Within DFT (r2SCAN), Ru substituting for Al at the Σ3 (112)[1-10] symmetric tilt grain boundary in CsCl-type RhAl (most stable site, one solute atom per 0.87 nm²) (remark: a lower, rearranged form isn't counted) is found to have a solute-to-nearest-Al distance for the Ru solute of 2.37 Å, a solute-to-nearest-Rh distance for the Ru solute of 2.57 Å, a Ru solute charge from Bader analysis of -0.85 e, a Hirshfeld magnetic moment on the Ru solute atom of 0.50 Bohr magnetons and a Voronoi cell volume of the Ru solute of 14.2 Å³.
Within DFT (r2SCAN), Ru substituting for Al at the Σ3 (112)[1-10] symmetric tilt grain boundary in CsCl-type NiAl (most stable site, one solute atom per 0.80 nm²) (remark: a lower, rearranged form isn't counted) is found to have a solute-to-nearest-Al distance for the Ru solute of 2.41 Å, a solute-to-nearest-Ni distance for the Ru solute of 2.54 Å, a Ru solute charge from Bader analysis of -1.29 e and a Voronoi cell volume of the Ru solute of 12.6 Å³.